{"compound": "CH2 on the Al/Rh-terminated (110) surface of RhAl at an initial Al(CH3) coverage of 5.9 nm⁻²", "system": "surface cell area 1.01 nm²", "method": "rev-vdW-DF2", "Bader charge on the adsorbate (net) [e]": -0.69, "adsorption-induced work function change [eV]": -0.10, "ω_max of the adsorbate (harmonic) [1/cm]": 3031}
{"compound": "β-Si3N4(0001) with 6.0 NH2 and 6.0 NH per nm²", "system": "band of the twist of NH2 bonded to Hf and Si (the higher in wavenumber of 2 such; one mode per cell) at the reacting site after the step N-H* + N-HfCl3* → (N)2HfCl2* + HCl (earlier: HfCl4 binds at N-H and loses Cl as HCl), 1.5 nm² cell", "method": "DFT (PBEsol)", "remark": "such values missed their lab check in r2SCAN+rVV10; another conformer than in r2SCAN+rVV10; the product may have lower forms", "harmonic vibrational frequency [1/cm]": 952}
{"compound": "Si(100)-2×1 surface saturated with H–Si–Si–NH2 dimers, all oriented the same way within a row", "system": "surface N atom (bonded to 2 H and Si, and to Si of the adsorbate; level with the adsorbate-free surface's top heavy atom) beside intact adsorbed SiCl4, adsorbate coverage of 0.85 per nm²", "method": "r2SCAN ΔSCF on r2SCAN+rVV10 geometries", "remark": "its lab check passed, but had no case like this", "N 1s core ionization energy (relative to the vacuum level of the surface with no adsorbate, calibrated using one experimental peak) [eV]": 403.81}
{"compound": "the aqueous cleavage of the Sc-O bond of Sc(OH)F(H2O)-OSc(OH)2(H2O) (a cluster model of Sc2O3) by H2O2 (keeping its O-O bond)", "system": "3 further explicit waters, etchant at 1 mol/L, an alternative to the lowest path found, a path on which the metal first binds the new group", "method": "LC-ωPBE-D3(BJ)/SMD//B3LYP-D4", "remark": "this method missed its lab check; a structure keeps a stray imaginary mode; the metal has fewer neighbors than in many solids, so may react far more easily than its film; the metal may hold too few waters; ωB97M-V's barriers on metals are below measured ones; forms with a further bridge, which can be much lower, were left out", "overall free-energy barrier ΔG‡ (25 °C, largest climb from the reactants or any earlier minimum) [kJ mol⁻¹]": 44.1}